{"formula": "Ni2SbTe2", "sg": "#194", "case": "neutral Te monovacancy, Te-rich limit", "xc": "r2SCAN+rVV10", "defect formation enthalpy ΔHf [eV]": 1.82}
{"formula": "GaCdSbS", "sg": "#160", "case": "neutral Cd monovacancy, Cd-rich limit", "xc": "r2SCAN+rVV10", "defect formation enthalpy ΔHf [eV]": 1.91}
{"formula": "TaLa3O7", "sg": "#2", "case": "neutral La monovacancy, La-rich chemical potentials, position 2i, (x, y, z) = (0.25, 0.47, 0.39)", "xc": "r²SCAN", "defect formation enthalpy ΔHf [eV]": 11.32}
{"formula": "La2Ag2O5", "sg": "C2/m", "case": "neutral Ag vacancy, Ag-rich", "xc": "r²SCAN", "defect formation enthalpy ΔHf [eV]": 0.67}
{"formula": "FeCaF5", "sg": "#14", "case": "neutral Fe monovacancy, Fe-rich limit", "xc": "r2SCAN+U", "defect formation enthalpy ΔHf [eV]": 12.28}
{"formula": "2H graphite (C)", "case": "neutral monovacancy, 2c position, (x, y, z) = (1/3, 2/3, 0.25), carbon-rich regime", "xc": "r2SCAN+rVV10", "defect formation enthalpy ΔHf [eV]": 8.22, "expt.": "C (graphite, P63/mmc): vacancy formation energy 7 eV"}
{"formula": "Ir4YB4", "sg": "#86", "case": "neutral Ir monovacancy, Ir-rich limit", "xc": "r²SCAN", "defect formation enthalpy ΔHf [eV]": 2.38}
{"formula": "C15 ScAl2", "sg": "Fd-3m", "case": "neutral Sc vacancy, Sc-rich", "xc": "r²SCAN", "defect formation enthalpy ΔHf [eV]": 2.81}
{"formula": "tetradymite-type Bi2Te2Se", "sg": "R-3m", "case": "neutral Se vacancy, Se-rich", "xc": "r2SCAN+rVV10", "defect formation enthalpy ΔHf [eV]": 2.36}
{"formula": "anti-CdI2-type Ti2O", "case": "neutral Ti monovacancy, Ti-rich limit", "xc": "r²SCAN", "defect formation enthalpy ΔHf [eV]": 2.86}
{"formula": "HfGeTe", "sg": "#129", "case": "neutral Te monovacancy, Te-rich limit", "xc": "r²SCAN", "defect formation enthalpy ΔHf [eV]": 3.42}
{"formula": "L21 SnTiCo2", "case": "neutral Co monovacancy, Co-rich limit", "xc": "r²SCAN", "defect formation enthalpy ΔHf [eV]": 0.81}
{"formula": "PdVTi4", "sg": "#12", "case": "neutral Ti monovacancy, Ti-rich chemical potentials, position 4i, (x, y, z) = (0.34, 0, 0.67)", "xc": "r²SCAN", "remark": "ends as V on Ti's site beside a vacancy of V", "defect formation enthalpy ΔHf [eV]": 2.03}
{"formula": "Be2GeSiAs4", "sg": "#82", "case": "neutral Ge monovacancy, Ge-rich limit", "xc": "r²SCAN", "remark": "ends as As on Ge's site beside a vacancy of As", "defect formation enthalpy ΔHf [eV]": 2.86}
{"formula": "Zn4OS3", "sg": "P-43m", "case": "neutral S vacancy, S-rich", "xc": "r²SCAN", "defect formation enthalpy ΔHf [eV]": 3.62}
{"formula": "FeCuSr2O3S", "sg": "#129", "case": "neutral Cu monovacancy, Cu-rich limit", "xc": "r²SCAN", "defect formation enthalpy ΔHf [eV]": 0.13}